DFT results

r²SCAN+D3(BJ) gives C₄O₆ in P2₁/c a cell volume per atom of 11.1 Å^3/atom.